Calculated properties

We ran DFT-r2SCAN on VIrGe in F-43m and found that its band center of the strongest IR absorption is 235 cm-1, its integrated molar absorption coefficient of the strongest IR band is 2120 km/mol, its total intensity of the IR-active modes is 2145 km/mol and its largest ωLO among the polar modes is 290 cm-1.
We ran DFT-r2SCAN on Bi₂Sr₂O₅ in P2₁/c and found that its band center of the strongest IR absorption is 194 cm-1, its integrated molar absorption coefficient of the strongest IR band is 1218 km/mol, its total intensity of the IR-active modes is 7265 km/mol and its largest ωLO among the polar modes is 640 cm-1.
When C5H5Cs in Pnma is calculated with r²SCAN+rVV10 and r²SCAN, the band center of the strongest IR absorption is 668 cm-1, the integrated molar absorption coefficient of the strongest IR band is 416 km/mol, the total intensity of the IR-active modes is 924 km/mol and the largest ωLO among the polar modes is 3215 cm-1.
When TaCo₂Sr₃O₉ in C2 is calculated with r²SCAN+U and HSE06, the band center of the strongest IR absorption is 296 cm-1, the integrated molar absorption coefficient of the strongest IR band is 3582 km/mol, the total intensity of the IR-active modes is 30662 km/mol and the largest ωLO among the polar modes is 850 cm-1.
We ran r²SCAN+U and HSE06 on MgCoO3 in P-1 and found that its band center of the strongest IR absorption is 527 cm-1, its integrated molar absorption coefficient of the strongest IR band is 1003 km/mol, its total intensity of the IR-active modes is 3493 km/mol and its largest ωLO among the polar modes is 733 cm-1.
When SmTlP₂Se₆ in P2₁ is calculated with r²SCAN+rVV10 and r²SCAN, the band center of the strongest IR absorption is 426 cm-1, the integrated molar absorption coefficient of the strongest IR band is 308 km/mol, the total intensity of the IR-active modes is 1785 km/mol and the largest ωLO among the polar modes is 506 cm-1.
When In₄SeS₃ in Pmn2₁ is calculated with r²SCAN+rVV10 and r²SCAN, the band center of the strongest IR absorption is 294 cm-1, the integrated molar absorption coefficient of the strongest IR band is 470 km/mol, the total intensity of the IR-active modes is 2172 km/mol and the largest ωLO among the polar modes is 338 cm-1.
We ran r²SCAN+U and HSE06 on eldfellite-type NaVS₂O₈ and found that its band center of the strongest IR absorption is 961 cm-1, its integrated molar absorption coefficient of the strongest IR band is 3015 km/mol, its total intensity of the IR-active modes is 9652 km/mol and its largest ωLO among the polar modes is 1322 cm-1.